{"formula": "orthorhombic MgZnSe2(010)", "sg": "Pmc2_1", "case": "21.3 Å film", "xc": "HSE06 hybrid DFT", "mean nearest-neighbour (NN) spacing [Å]": 2.488, "separation of the film's two opposite outermost atomic planes [Å]": 19.41, "shortest interatomic distance [Å]": 2.459}
{"formula": "tetragonal Ir8Pt(100)", "sg": "I4/mmm", "case": "16.3 Å film", "xc": "HSE12s", "computed electronic band gap [eV]": 0.00}